Calculated properties

According to the study of doping limits (r2SCAN, against HSE06's band edges), chalcopyrite CdGeP2 has a depth of the n-type pinning level below the bottom of the conduction band of 0.011 eV and a p-type dopability limit above the valence band edge of -0.07 eV.
At the the study of doping limits (r2SCAN, against HSE06's band edges) level, BaCu2Se2 in Pnma shows a depth of the n-type pinning level below the bottom of the conduction band of 1.28 eV and a p-type dopability limit above the valence band edge of -0.60 eV.
According to the study of doping limits (r2SCAN, against HSE06's band edges), GaAlN2 in P3m1 has a depth of the n-type pinning level below the bottom of the conduction band of -0.47 eV, a p-type dopability limit above the valence band edge of 0.30 eV and a lower of the n-type and p-type doping limits of -0.47 eV.
At the the study of doping limits (r2SCAN, against HSE06's band edges) level, Sn9HfO20 in C2/m shows a depth of the n-type pinning level below the bottom of the conduction band of -1.93 eV, a p-type dopability limit above the valence band edge of 0.60 eV and a lower of the n-type and p-type doping limits of -1.93 eV.